First-principles data

[rSCAN] cubic Ti2C [Fd-3m, No. 227]: density of states within about 0.4 eV of the Fermi level = 0.492 states/eV per atom
[DFT (PBEsol)] NiTa2O6 [P42/mnm]: net moment = 0.2 μB per atom